1. CoPdPt2Cu10 (space group Pm): LDA (remark: doubtful: it includes the strain energy of another functional's geometry) mixing energy relative to CoPtCu$_{5}$ and PdPtCu$_{5}$ in the R3m structure -6.395 meV per atom